Computed values

With PBE+D3, we obtain for BaSr3S4 (Pm-3m) (remark: doubtful) a longitudinal acoustic velocity (polycrystalline average) of 4.882 km/s, a polycrystalline shear wave velocity of 2.838 km/s and an elastic Debye temperature θD of 307.1 K. With optB88-vdW, we obtain for 3C-SiC (F4̄3m, No. 216) a longitudinal acoustic velocity (polycrystalline average) of 12.18 km/s, a polycrystalline shear wave velocity of 7.838 km/s and an elastic Debye temperature θD of 1172 K. Experiment gives it a longitudinal speed of sound of 11.2 km/s (cubic) and a Debye temperature of 1200 K (3C). Experiment gives SiC (phase not stated) a transverse speed of sound of 7750 m/s (ceramic, ultrasonic pulse-echo).